Calculations on the (010) orthorhombic Y3Ge7 surface in Cmmm with r2SCAN yield a r2SCAN-calculated energy of nondissociative adsorption of N2 of -0.65 eV.

Calculations on the (041) surface of LaCu4Si2 in Cmmm with r2SCAN yield a r2SCAN-calculated energy of nondissociative adsorption of N2 of -0.27 eV.